Calculated properties

## KThCuS3 [#63], neutral vacant sulfur site (6-fold site), 36-atom cell, from the pure elements
DFT (PBEsol) results
formation energy: 4.50 eV